Simulation summary

Crystal	Space group	System	Method	Remark	Result
alpha-cristobalite SiO2 (101) surface, single silanol coverage 4.9 /nm²	-	reaction O-WCl4* + H2O + H2O → O-WCl3(OH)* + HCl + H2O (co-reactant's ligand exchange; following O-H* + WCl5 → O-WCl4* + HCl; the grafted W is bonded to one O and one OH of the surface), lateral cell area of 1.63 nm²	transition-state theory on HSE06-D3(BJ)//r2SCAN+rVV10	r2SCAN+rVV10 missed its lab check on barriers; a higher saddle may lie on the way; a lower path may exist; the products lie above the transition state; the saddle may be that of another motion	log10 of the rate constant of crossing the barrier in s⁻¹ (from the adsorbed state, 100 °C) -2.6; log10 of the rate constant of crossing the barrier in s⁻¹ (from the adsorbed state, 200 °C) 1.2; log10 of the rate constant of crossing the barrier in s⁻¹ (from the adsorbed state, 300 °C) 3.7; log10 of the rate constant of crossing the barrier in s⁻¹ (from the adsorbed state, 400 °C) 5.4
Zn at the (20-21)[1-210] symmetric tilt grain boundary in hcp Ru	-	substituting for Ru, 1.39 solute atoms per nm²	r2SCAN + Landauer transport	this method missed its lab check on pure metals' clean boundaries; may not be converged	specific resistance added to the clean boundary's 0.087 fΩ m²; specific resistance 0.554 fΩ m²; mean electron reflection probability 45.4 %; Landauer conductance per area 0.8198 ×10¹⁵ S/m²
Al-terminated θ-CuAl2(001)/N-terminated TaN(0001) (WC type) coincidence interface with S on the Cu site	-	solute occupying the most compressed Cu site, one per 1.08 nm², surface cells matched 3:15, rotated by 15°, TaN strained 0.1% and -3.7%	r2SCAN meta-GGA	not checked against measurements; an idealized interface, with no sites tried inside the TaN; the solute relaxes over 1 Å off that site	segregation energy from its most stable form, off the lattice sites beside an empty Cu site, in bulk CuAl2 (negative if bound) -0.99 eV
hydroxylated monoclinic ZrO2(-111) surface (4.5 bridging OH/nm²)	-	surface Zr atom (bonded to 6 O; 1.4 Å below the adsorbate-free surface's top heavy atom) beside intact adsorbed acetone, surface coverage 0.75 nm⁻²	r2SCAN ΔSCF on r2SCAN+rVV10 geometries	its lab check passed, but had no case like this; its calibration, in a metal, may not carry over; a bond of the surface opens; less sure for a transition metal in a compound	core-level Zr 3d5/2 binding energy (from the vacuum level of the adsorbate-free surface, calibrated to one measured line) 186.47 eV
bare GaAs(001)-c(4×4) (β structure)	-	reaction AsH2C(CH3)3(g) → AsHC(CH3)3* + H* (dissociative adsorption) at the two atoms of one dimer (bare As and bare As), site: central dimer of a block, cell area: 1.28 nm²	r2SCAN+rVV10	other bonds change too	zero-point correction to the reaction energy (from the separated reactants to the product) -0.02 eV
reaction Cu(P(CH3)3)(Cp)* → Cu(cyclo[CCHCHCHCH])(P(CH3)3)* + H* on Al-terminated θ-CuAl2(001) precovered with 16.4 H per nm²	-	lateral cell area: 1.83 nm²	optB88-vdW//rev-vdW-DF2	the same calculation in rev-vdW-DF2 missed its lab check on clean surfaces' barriers; the surface itself rearranges; the layer rearranges into a higher form than its reference, and a lower one may exist; may include a further rebuilding of the surface	activation barrier from the adsorbed reactant 1.65 eV; energy of the transition state relative to the gas-phase reactant 0.69 eV; energy of the transition state less that on the clean surface, both relative to the gas 1.53 eV
Si2Cl6 adsorbed on fluorinated anatase TiO2(101), with 5.2 terminal F and 5.2 bridging F per nm²	-	coverage 0.86 per nm², intact	ωB97M-V//r2SCAN+rVV10	not checked against measurements	adsorption energy (negative if bound) -0.54 eV
α-Al2O3	#167	carbon-for-aluminum substitution (C_{Al}), M_tot = 0 μ_B at q = +1, M_tot = 1 μ_B at q = 0	HISS	such values missed their lab check	relaxation energy (charge +1, from the geometry of charge 0) 2.30 eV; Huang Rhys factor (charge +1, from the geometry of charge 0) 26; effective phonon energy (charge +1, along the +1/0 configuration coordinate) 86 meV; relaxation energy (charge 0, from the geometry of charge +1) 1.94 eV; Huang Rhys factor (charge 0, from the geometry of charge +1) 23; effective phonon energy (charge 0, along the +1/0 configuration coordinate) 80 meV
a single Os adatom on Mo(110)	-	-	RPBE	the same calculation in r2SCAN+rVV10 missed its lab check on barriers	hopping diffusion barrier in the easiest direction 0.798 eV
Ga7AlAs8	F-43m	P on Al's site, an ordered alloy	G0W0@r2SCAN + r2SCAN relaxation energies	spin-orbit coupling matters here, and is left out; not converged with the cell's size; not checked against measurements	transition level above valence band (+2/+1) 0.74 eV; transition level above valence band (+1/0) 1.05 eV
bare Rh(111)	-	surface Rh atom (bonded to 9 Rh, and to I of the adsorbate; 0.1 Å above the adsorbate-free surface's top heavy atom; one of 7 alike) beside intact adsorbed TiI4, coverage 1.01 per nm²	PBEsol ΔSCF on r2SCAN+rVV10 geometries	its lab check passed, but had no case like this; partly dissociated, with a bond stretched by over 18%; at best metastable, as a reacted form is lower	core-level Rh 3d5/2 binding energy (from the Fermi level, calibrated to one measured line) 306.85 eV; core-level Rh 3d5/2 binding-energy shift (relative to the substrate's own line) -0.37 eV
rock salt ZnO with Na on 25% of the cation sites and Sc on 25% of the cation sites	-	stress-free, one quasi-random Zn24Na12Sc12O48 cell	HSE06 on r2SCAN+rVV10 geometries	this method missed its lab check	theoretical band gap (counting any defect levels) 4.07 eV
clean (-111)-oriented monoclinic HfO2 surface	-	Cl atom (in Cl5W; bonded to W; Cl-W 2.34 Å) of reacted WCl6 (split into Cl5W (on Hf and O) and Cl (on Hf)), surface coverage 0.76 nm⁻²	r2SCAN on r2SCAN+rVV10 geometries	other products may be lower; less sure, as electrons probably drifted into a level that the hole pulls down	Bader charge of Cl (with the core hole, counting its charge) 0.09 e; adsorbate's gain of Bader electrons with the core hole (which overstates the charge transfer) 0.28
NbN	#225	relaxed [111] tensile loading at a fixed hydrostatic pressure of 8 GPa, with the pressurized crystal as the stress and strain reference	RPBE	in r2SCAN the structure is unstable, or nearly so, even before it's strained	true tensile stress (at 15% tensile strain) 25.2 GPa; true tensile stress (at 17.5% tensile strain) 32.1 GPa; true tensile stress (at 20% tensile strain) 39.5 GPa; true tensile stress (at 22.5% tensile strain) 47.4 GPa; true tensile stress (at 25% tensile strain) 55.4 GPa; true tensile stress (at 27.5% tensile strain) 62.9 GPa
β-Si3N4(0001) with 6.0 NH2 and 6.0 NH per nm²	-	one impact of a neutral 50 eV Ar atom, incident along the normal, on a line that passes 1.55 Å from H 0.1 Å above the top and 0.40 Å from H 0.8 Å below the top, slab at 0 K, depths below the host's highest atom, negative above it	r2SCAN molecular dynamics	one trajectory, not a mean	gain in potential energy (at 23.1 fs) 18.49 eV; gain in potential energy (at 30.2 fs) 20.32 eV; gain in potential energy (at 65.7 fs) 35.20 eV; gain in potential energy (at 105.5 fs) 23.57 eV; gain in potential energy (at 146.9 fs) 13.17 eV; gain in potential energy (at 171.7 fs) 17.12 eV
gas-phase ligand-exchange reaction MoH(O)2Br + AlH3 → MoH2(O)2 + AlH2Br	-	-	ωB97X-D3(BJ)	-	transition-state entropy at 298 K and 1 bar (relative to the separated reactants, singlet path, step 1 of 2) -158.8 J/(mol K); zero-point contribution to the transition-state enthalpy (relative to the separated reactants, singlet path, step 1 of 2) 10.7 kJ/mol